Calculated properties

Compound  Symmetry  Case  Theory  Remark  net magnetization [μ_B/atom]  experiment
K2LiCo3F12  No. 12  -  PBE+U  -  0.22  -
Co3PdPt3  No. 146  -  AM05  -  1.01  -
NaCrP2S7  No. 5  (001)-plane biaxial strain: +2.4%  PBE0  -  0.27  -
bcc cobalt metal  -  -  PW91  -  1.70  saturation moment per atom = 1.41 μB (bcc)
NbCo  No. 221  +1% [111] uniaxial strain  DFT-LDA  -  0.00  -
rhenium ditelluride (ReTe2)  No. 164  -  LAK  -  0.73  -
Fe2OSe  I-4m2  -  DFT (r2SCAN)  not the ground state  1.78  -
VRuNiSi  No. 119  pressure: 16 GPa  DFT (PBE)  -  0.31  -
L12 NiPt3  -  -  DFT (PBEsol)  not the ground state; doubtful  0.32  -
K2MnPI  No. 46  (100) in-plane biaxial strain of +3%, no out-of-plane cell relaxation  DFT (PBE)  not the ground state  1.00  -
CoVS2Br2  -  sheet, +2.25% biaxial strain in its plane  PBE+U  -  0.33  -
Ba2FeSnO6  No. 123  -1.5% [001] uniaxial strain  DFT (PBE)  -  0.37  -
AuNi2  No. 71  -  DFT (PBE)  -  0.33  -
CrFePtPd  No. 25  -  vdW-DF-cx  -  0.00  -
FeNbSe4  P-6m2  -  DFT-LDA  -  0.25  -
MnAg  No. 166  lattice fixed to that of MnCu  DFT (PBEsol)  -  0.18  -
Mn2CoNiP2  Pmn21  +3% biaxial strain in the (001) plane  DFT (PBEsol)  -  0.87  -
Mn3Te4  No. 166  -  DFT (PBE)  -  0.65  -
K2Fe3Ge5O14  No. 2  -  PBE+U  -  0.17  -
silver iron oxide (AgFeO2)  No. 63  +1% [100] uniaxial strain  r2SCAN+rVV10  -  0.00  -
VSSe  P3m1  -  PBE+D3(BJ)  doubtful  0.16  -
Ti2VS2Se4  No. 156  -0.75% [1-100] uniaxial strain  DFT-LDA  -  0.09  -
ScMnSi  No. 189  AFM stacking of FM (0001) layers  DFT (PBEsol)  -  0.00  -
L10 NiFe  P4/mmm  started as Cmmm  DFT (r2SCAN)  -  1.75  Fe0.5Ni0.5 (alloy, Fm-3m): saturation moment per atom = 1.56 μB (single crystal, 300 K, disordered, volume magnetization)
RuFe2Pd  No. 123  -  DFT (PBE)  doubtful  0.00  -
CoPtGeSi  No. 25  -  MS2  -  0.15  -
MnCu2S3O9  No. 2  -  DFT (r2SCAN)  -  0.27  -
Cr2SSe  No. 156  -  PW91  -  2.00  -
AlCo  No. 166  -  MS2  -  0.41  -
SbVS4  No. 187  lattice fixed to that of SbNbS4  hybrid DFT (HSE06)  -  0.24  -
MnFe2  No. 69  under +4.5% shear between [001] and [100]  AM05  -  1.74  -
L10 MnGa  P4/mmm  spins ferromagnetic  DFT (PBE)  -  1.21  -